DFT results

Compound	System	Functional	Mean separation of the defect's phosphorus atom from 2 neighbouring silicon atoms [angstrom]
α-quartz SiO2	phosphorus-for-oxygen substitution, charge state 0, C1 symmetry	PBEsol at r2SCAN's lattice	2.169